We ran SevenNet-l3i5 (machine-learned potential) on CoNi$_{2}$Si (space group Fm$\bar{3}$m) and found that its lowest ω$_{opt}$(Γ) (< 0 if imaginary) is 164.5 cm⁻¹.
When InTe (space group P63/mmc) (-2.4% biaxial strain in the (0001) plane) is calculated with PBE+D3(BJ), the lowest ω$_{opt}$(Γ) (< 0 if imaginary) is 17.71 cm⁻¹.
When BaPd2As2 (space group P4/mmm) is calculated with r2SCAN, the lowest ω$_{opt}$(Γ) (< 0 if imaginary) is 74.89 cm⁻¹.
We ran PET-OMat-S (machine-learned potential) on a sheet of InGaSe2 and found that its lowest ω$_{opt}$(Γ) (< 0 if imaginary) is 40.21 cm⁻¹.
When Ta$_{3}$VC$_{4}$ (space group Pmmm) is calculated with PET-OMAD-S (machine-learned potential), the lowest ω$_{opt}$(Γ) (< 0 if imaginary) is 66.77 cm⁻¹.
When CdMgSSe (space group P3m1) is calculated with PBE, the lowest ω$_{opt}$(Γ) (< 0 if imaginary) is 32.10 cm⁻¹.
We ran Tersoff (force field) on SiGe (space group Imm2) (-0.75% equibiaxial strain in (100)) and found that its lowest ω$_{opt}$(Γ) (< 0 if imaginary) is 153.6 cm⁻¹.
When CdMnO3 (space group I4/mcm) is calculated with PET-OMat-S (machine-learned potential), the lowest ω$_{opt}$(Γ) (< 0 if imaginary) is -179.3 cm⁻¹.
We ran SevenNet-0 (machine-learned potential) on CaHgOS (space group P63mc) (-1.6% biaxial strain in the (0001) plane) and found that its lowest ω$_{opt}$(Γ) (< 0 if imaginary) is 25.04 cm⁻¹.
We ran MACE-MPA-0 (machine-learned potential) on Li2SeO3 (space group Cc) and found that its lowest ω$_{opt}$(Γ) (< 0 if imaginary) is 73.84 cm⁻¹.
When CuPt-ordered Ga$_{2}$PAs (space group R3m) (-1.5% equibiaxial strain in (11$\bar{2}$0)) is calculated with GFN1-xTB (tight binding), the lowest ω$_{opt}$(Γ) (< 0 if imaginary) is 55.89 cm⁻¹.
When Mo$_{4}$SSe$_{4}$Te$_{3}$ (space group P3m1) (+1% equibiaxial strain in (0001)) is calculated with PET-OMat-S+D3(BJ) (machine-learned potential), the lowest ω$_{opt}$(Γ) (< 0 if imaginary) is 17.50 cm⁻¹.
We ran LDA on ScGa$_{2}$AlS$_{6}$ (space group R3) and found that its lowest ω$_{opt}$(Γ) (< 0 if imaginary) is 92.35 cm⁻¹.
We ran LDA on KNaH$_{2}$ (space group P4/mmm) (remark: doubtful) and found that its lowest ω$_{opt}$(Γ) (< 0 if imaginary) is -47.17 cm⁻¹.
When Al$_{3}$NPAs (space group P3m1) (-1% equibiaxial strain in (0001)) is calculated with MACE-MPA-0 (machine-learned potential), the lowest ω$_{opt}$(Γ) (< 0 if imaginary) is 82.38 cm⁻¹.
When stannite Cu$_{2}$ZnSnSe$_{4}$ is calculated with WC, the lowest ω$_{opt}$(Γ) (< 0 if imaginary) is 52.80 cm⁻¹.
When zinc-blende InAs (space group F-43m) (-0.8% biaxial strain in the (001) plane) is calculated with r2SCAN+D3(BJ), the lowest ω$_{opt}$(Γ) (< 0 if imaginary) is 215.8 cm⁻¹.
When Fe5Co4Pd (space group P4/m) is calculated with EAM (force field), the lowest ω$_{opt}$(Γ) (< 0 if imaginary) is 102.1 cm⁻¹.
We ran rev-vdW-DF2 on Sn$_{2}$Pd (space group I4/mmm) and found that its lowest ω$_{opt}$(Γ) (< 0 if imaginary) is 58.70 cm⁻¹.
We ran PET-OMat-S (machine-learned potential) on LaZn$_{2}$GaAs (space group P4/nmm) and found that its lowest ω$_{opt}$(Γ) (< 0 if imaginary) is 36.91 cm⁻¹.
We ran LDA on MgMnTe$_{2}$ (space group P3m1) (remark: not the ground state) and found that its lowest ω$_{opt}$(Γ) (< 0 if imaginary) is 33.25 cm⁻¹.
We ran PBE+D3(BJ) on 2H-PbI$_{2}$ (space group P$\bar{3}$m1) (-1.5% equibiaxial strain in (0001)) and found that its lowest ω$_{opt}$(Γ) (< 0 if imaginary) is 63.96 cm⁻¹, its average high-frequency dielectric constant is 6.332 and its n$_{avg}$ (long-wavelength limit, mean over directions) is 2.516. Experiment gives unstrained PbI2 (2H, P-3m1) an electronic permittivity of 5.9 (along c). Experiment gives unstrained PbI2 (P-3m1) a refractive index of 2.7.
When Nb2RuFe (space group P4/mmm) is calculated with MACE-MPA-0 (machine-learned potential), the lowest ω$_{opt}$(Γ) (< 0 if imaginary) is 100.5 cm⁻¹.
When MnCoPd3Ni3 (space group Pmm2) is calculated with SevenNet-l3i5 (machine-learned potential), the lowest ω$_{opt}$(Γ) (< 0 if imaginary) is 91.98 cm⁻¹.
We ran PBEsol on KMgYN$_{2}$ (space group P$\bar{4}$m2) and found that its lowest ω$_{opt}$(Γ) (< 0 if imaginary) is 44.42 cm⁻¹, its average high-frequency dielectric constant is 4.908 and its n$_{avg}$ (long-wavelength limit, mean over directions) is 2.215.
We ran PBEsol on tetragonal perovskite BaTiO$_{3}$ (+1% (100) biaxial strain, out-of-plane dimension fixed) and found that its lowest ω$_{opt}$(Γ) (< 0 if imaginary) is -167.9 cm⁻¹, its average high-frequency dielectric constant is 6.098 and its n$_{avg}$ (long-wavelength limit, mean over directions) is 2.469. Experimentally, unstrained BaTiO3 (P4mm) has an electronic permittivity of 5.8 (square of refractive index) and a refractive index of 2.365 (at 546 nm).
When NiB (space group Cmcm) (+0.75% uniaxial strain along [001]) is calculated with PET-MAD-S 1.6 (machine-learned potential), the lowest ω$_{opt}$(Γ) (< 0 if imaginary) is 186.1 cm⁻¹.
When GaAlNP (space group P3m1) is calculated with PET-OMat-S (machine-learned potential), the lowest ω$_{opt}$(Γ) (< 0 if imaginary) is 74.61 cm⁻¹.
We ran PET-OMAD-S (machine-learned potential) on In$_{2}$AsSb (space group P$\bar{4}$m2) and found that its lowest ω$_{opt}$(Γ) (< 0 if imaginary) is 43.69 cm⁻¹.
When PdAu$_{3}$Ag (space group P3m1) is calculated with PET-OMat-S (machine-learned potential), the lowest ω$_{opt}$(Γ) (< 0 if imaginary) is 52.10 cm⁻¹.
When Lu$_{2}$GaAlO$_{6}$ (space group P$\bar{6}$m2) is calculated with MACE-MPA-0+D3(BJ) (machine-learned potential), the lowest ω$_{opt}$(Γ) (< 0 if imaginary) is 78.98 cm⁻¹.
We ran PBEsol on NaCdSb (space group Pnma) (+1.6% (001) biaxial strain, out-of-plane dimension fixed) and found that its lowest ω$_{opt}$(Γ) (< 0 if imaginary) is 34.13 cm⁻¹.